First-principles data

Within r2SCAN+rVV10, Li2Cs2TeSe [P4mm] is found to have a heat of formation of -1.32 eV per atom.

Cr2PrKO8 [P-3m1] was studied in r²SCAN, where its heat of formation equals -2.34 eV per atom.

In5RuY3 [P-62m] was studied in r²SCAN, where its heat of formation equals -0.57 eV per atom.

TlNi2Se2 [I4/mmm] was studied in r²SCAN, where its heat of formation equals -0.31 eV per atom.

Ru2Y2CP2 [C2/m] was studied in r²SCAN, where its heat of formation equals -1.00 eV per atom.

Rb2CuV2O12P2 [P2_1/c] was studied in r2SCAN+U, where its heat of formation equals -2.31 eV per atom.

PtCa2Sb [P2_1/m] was studied in r2SCAN+rVV10, where its heat of formation equals -0.98 eV per atom.

Pu2InCsCl8 [P2/m] was studied in r2SCAN+rVV10, where its heat of formation equals -2.15 eV per atom.